Calculated properties

Randomly placed Zr atoms on Si sites in NiSi (Pnma) (3.1 per 100 lattice sites, or 6% of the Si sites) was studied in r²SCAN on PBEsol geometries (remark: many defects may have changed form on relaxing), where its rough share of the projected density of states at the Fermi level (on Ni) equals 78 %, its rough share of the projected density of states at the Fermi level (on Si) equals 16 % and its rough share of the projected density of states at the Fermi level (on Zr) equals 6 %.
Within r²SCAN on PBEsol geometries, random substitution of aluminum by boron in AlNi (Pm-3m) (6.1 defects per 100 lattice sites, i.e. 12% of the Al sublattice) (remark: many defects may have changed form on relaxing) is found to have a rough share of the projected density of states at the Fermi level (on Ni) of 90 %, a rough share of the projected density of states at the Fermi level (on Al) of 8 % and a rough share of the projected density of states at the Fermi level (on B) of 2 %.
Random substitution of aluminum by titanium in Al2Cu (I4/mcm) (2.9 defects per 100 lattice sites, i.e. 4% of the Al sublattice) was studied in r²SCAN on PBEsol geometries, where its rough share of the projected density of states at the Fermi level (on Cu) equals 45 %, its rough share of the projected density of states at the Fermi level (on Al) equals 34 % and its rough share of the projected density of states at the Fermi level (on Ti) equals 22 %.
Ni36Al54N10 (amorphous) (from a melt-quench simulation) was studied in r²SCAN on PBEsol geometries (remark: a learned potential made the glass), where its rough share of the projected density of states at the Fermi level (on Ni) equals 83 %, its rough share of the projected density of states at the Fermi level (on Al) equals 14 % and its rough share of the projected density of states at the Fermi level (on N) equals 4 %.
Within r²SCAN on PBEsol geometries, amorphous Ni36Al24C40 (melt-quenched) (remark: some light atoms bonded to each other; not fully relaxed; a learned potential made the glass) is found to have a rough share of the projected density of states at the Fermi level (on Ni) of 78 %, a rough share of the projected density of states at the Fermi level (on Al) of 5 % and a rough share of the projected density of states at the Fermi level (on C) of 17 %.
Within r²SCAN on PBEsol geometries, random substitution of molybdenum by arsenic in Mo (Im-3m) (concentration of 3.0 per 100 host sites) is found to have a rough share of the projected density of states at the Fermi level (on Mo) of 99 % and a rough share of the projected density of states at the Fermi level (on As) of 1 %.
Randomly distributed F interstitials in Ta (Im-3m) (concentration of 12.0 per 100 host sites) was studied in r²SCAN on PBEsol geometries (remark: not fully relaxed), where its rough share of the projected density of states at the Fermi level (on Ta) equals 99 % and its rough share of the projected density of states at the Fermi level (on F) equals 1 %.